Computed values

[r2SCAN] HfNiRu5Zn (space group #38): density ρ = 11.94 g/cm^3, average nearest-neighbor distance = 2.600 angstrom, length of lattice vector a = 4.325 angstrom, b-axis lattice constant = 5.496 angstrom, c lattice constant = 9.455 angstrom, average distance from Ni to its 12 nearest neighbors = 2.714 angstrom
[HSE06] La2LuScO6 (space group #187), F-for-O substitution (F(O)) (next to 3 Lu), 1 in every 24 substituted (remark: doubtful: the cell, or its vacuum, may be too small for this result): substitution energy E_sub = 0.76 eV
[vdW-DF] MgAg2Cu, (100) film, about 10 Å thick ({110} on the underlying tetragonal axes), with Au for the outermost Ag: work function = 3.85 eV
[BLYP] zinc-blende MgSe (space group F-43m), Re substituting for Mg, 1 in 27: theoretical largest energy gap near the Fermi level = 2.057 eV, theoretical energy gap between occupied and unoccupied states = 0.000 eV [observed: undoped MgSe (zinc blende, F-43m): band gap = 4.05 eV (300 K)]
[r2SCAN] In2HfSiO7 (space group #8), Ge-for-In substitution (Ge(In)), 1 in every 6 substituted: substitution energy E_sub = 2.25 eV
[PBEsol] Fe3Co2Ni3 (space group P4mm) (remark: without LO-TO splitting): maximum zone-center phonon frequency (no LO-TO splitting) = 319 cm⁻¹
[LDA] CdHg4S5 (space group #8), (010)-oriented surface, 4.2 Å thick layer (remark: doubtful: it includes the strain energy of another functional's geometry): surface energy per unit area = 0.39 J m-2
[r2SCAN] Mg5ZnGa2 (space group #194), Li-for-Mg substitution (Li(Mg)) (4-fold site), 1 in every 30 substituted (remark: doubtful): substitution energy E_sub = -0.26 eV